Simulation summary

CuSnSb2 (copper tin antimonide) (I-42d, #122) (-0.75% biaxial strain in the (001) plane) was studied in r2SCAN, where its electronic density of states near the Fermi level (within about 0.2 eV) equals 0.510 states/eV per atom, its strain energy per atom equals 0.421 meV/atom and its average in-plane stress (tensile positive) equals -0.287 GPa.

Within r2SCAN, KRb3Li4Te4 (potassium rubidium lithium telluride) (I4mm, #107) is found to have a volume per atom of 32.0 Å3/atom.

the La-Cu-Pb-Sn compound La2Cu2PbSn (P-6m2, #187) (+1.6% biaxial strain in the (0001) plane, other dimensions held) was studied in PET-OMAD-S (machine-learned potential), where its strain energy per atom equals 6.743 meV/atom and its average in-plane stress (tensile positive) equals 2.731 GPa.

Within N12-SX, chalcopyrite AgInTe2 is found to have a calculated minimum direct energy gap of 0.886 eV. As measured, it has a smallest direct gap of 1.12 eV (300 K, absorption).

C26H18N4Ni (Cmc21) was studied in r2SCAN+rVV10, where its calculated energy band gap equals 1.50 eV.

Within PBEsol, Na4Y2ScInS8 (C2/m, #12) is found to have a formation enthalpy of -1.62 eV atom⁻¹.

Na3ReH6 (sodium rhenium hydride) (Fm-3m, #225) was studied in SCAN+rVV10, where its volume per atom equals 11.3 Å3/atom.

KInC2O6 (R-3) was studied in PBEsol, where its strong-absorption onset (α = 10 μm⁻¹) equals 4.565 eV, its reflectance (589 nm) equals 7.613 %, its refractive index at 589 nm equals 1.762, its extinction coefficient k at 589 nm equals 0.000, its refractive index at 193 nm equals 2.175 and its extinction coefficient k at 193 nm equals 0.484.

CaCuAsF (P4/nmm, #129) (-0.5% uniaxial strain along [100]) was studied in r2SCAN, where its electronic density of states near the Fermi level (within about 0.2 eV) equals 0.347 states/eV per atom, its strain energy per atom equals 0.038 meV/atom and its uniaxial normal stress (compression negative) equals -0.419 GPa.

Within r2SCAN, HfMoSn2S8 (C2/m) (+0.8% biaxial strain in the (001) plane) is found to have a volume per atom of 23.3 Å3/atom.

GaAl3P3As (R3m) was studied in MACE-MPA-0 (machine-learned potential), where its formation enthalpy equals -0.55 eV atom⁻¹.

Within PBEsol, Al5SeP4 (R-3m, #166) is found to have a formation enthalpy of -0.45 eV atom⁻¹.

Within r2SCAN, the V-Fe-Pt compound V3Fe2Pt (P3m1, #156) (remark: doubtful) is found to have a crystal density of 9.439 g cm⁻³, an average nearest-neighbor distance of 2.560 angstrom, an a-axis lattice constant of 2.756 angstrom, a lattice constant c of 12.29 angstrom and a mean distance d_avg of the 12 nearest atoms from the V site of 2.668 angstrom.

HgCd3Zn4Te8 (mercury cadmium zinc telluride) (R3m, #160) (+1.2% shear strain between [0001] and [1-100]) was studied in PBEsol, where its average electron effective mass equals 0.05 m_e.

BaLuTe2F (P4/mmm, #123) was studied in HSEsol, where its calculated minimum direct energy gap equals 1.518 eV.

Within HSE06+D3(BJ), SbS3 (Cmcm, #63) is found to have an electronic density of states near the Fermi level (within about 0.2 eV) of 0.413 states/eV per atom.